Simulation summary

Task: estimate the ωB97M(2)//PBE0-D3(BJ) result for the gas-phase reaction Li(guan) → Li + guan (guan: N,N'-diisopropyl-2-dimethylamidoguanidinato) (remark: not checked against measurements).
Answer: bond dissociation enthalpy at 298 K 360.5 kJ/mol

Task: estimate the r2SCAN-D4//PBE0-D3(BJ) result for the gas-phase reaction GeMe3(SMe) → GeMe3 + SMe (remark: not checked against measurements).
Answer: bond dissociation enthalpy at 298 K 313.6 kJ/mol

Task: estimate the PBE0-D3(BJ) result for the gas-phase reaction MnCp2 → MnCp + Cp (remark: not checked against measurements; a ground state's spin is unsure).
Answer: bond dissociation enthalpy at 298 K 281.9 kJ/mol and reaction entropy at 298 K and 1 bar 154 J/(mol K)

Task: estimate the PBE0-D3(BJ) result for the gas-phase reaction AsCl2(NEt2) → AsCl2 + NEt2 (remark: not checked against measurements).
Answer: bond dissociation enthalpy at 298 K 236.7 kJ/mol and reaction entropy at 298 K and 1 bar 189 J/(mol K)

Q: What does PBE0-D3(BJ) give for the gas-phase reaction SeMe → Se + Me?
A: The bond dissociation enthalpy at 298 K is 268.3 kJ/mol and the reaction entropy at 298 K and 1 bar is 118 J/(mol K).

Q: What does CCSD(T)//PBE0-D3(BJ) give for the gas-phase reaction SiBr4 → SiBr3 + Br?
A: The bond dissociation enthalpy at 298 K is 366.7 kJ/mol.

Q: What does ωB97M-V//PBE0-D3(BJ) give for the gas-phase reaction WF3(OH)3 → WF3(OH)2 + OH (remark: not checked against measurements)?
A: The bond dissociation enthalpy at 298 K is 349.8 kJ/mol, the Gibbs energy of reaction at 298 K and 1 bar is 299 kJ/mol, the Gibbs energy of reaction at 500 K and 1 bar is 265 kJ/mol and the Gibbs energy of reaction at 700 K and 1 bar is 231 kJ/mol.

Q: What does CCSD(T)//PBE0-D3(BJ) give for the gas-phase reaction Hf(CH2SiMe3)(NMe2)3 → Hf(NMe2)3 + CH2SiMe3 (remark: not checked against measurements)?
A: The bond dissociation enthalpy at 298 K is 347.2 kJ/mol.

Q: What does CCSD(T)//PBE0-D3(BJ) give for the gas-phase reaction RhCl(CO)2 → Rh(CO)2 + Cl (remark: not checked against measurements)?
A: The bond dissociation enthalpy at 298 K is 363.0 kJ/mol.

Q: What does PBE0-D3(BJ) give for the gas-phase reaction W(OiPr)6 → W(OiPr)5 + OiPr (remark: not checked against measurements)?
A: The bond dissociation enthalpy at 298 K is 308.8 kJ/mol and the reaction entropy at 298 K and 1 bar is 236 J/(mol K).

Task: estimate the CCSD(T)//PBE0-D3(BJ) result for the gas-phase reaction BHEt2 → BEt2 + H (remark: not checked against measurements).
Answer: bond dissociation enthalpy at 298 K 432.5 kJ/mol

Q: What does r2SCAN-D4//PBE0-D3(BJ) give for the gas-phase reaction GaBr3(AsH3) → GaBr3 + AsH3 (remark: this method missed its lab check)?
A: The bond dissociation enthalpy at 298 K is 46.9 kJ/mol.